Compound, Symmetry, Case, Theory, Remark, Electron band mass [m_0]
magnesium metagermanate ilmenite, -, -1% uniaxial strain along [1-100], DFT-r2SCAN, -, 0.36
KNbO3, P4mm, +1% biaxial strain in the (110) plane, GLLB-SC, doubtful, 0.56
monoclinic C10H8N2S2, "P21/c, no. 14", at 2 GPa, r2SCAN+D3(BJ)-ATM, -, 1.25
rhombohedral SrBi2S4, "R-3m, no. 166", -, r2SCAN+D4, -, 0.31
GdAuOSe, P4/nmm, -, DFT-PBEsol, -, 0.12
cubic SbGaO3, "Pm-3m, no. 221", -, mBJ, -, 0.22
InSbS2, R3m, +1.5% biaxial strain in the (0001) plane, DFT (LDA), doubtful, 0.27
K2TeI6, I4/m, -, DFT (LDA), -, 0.55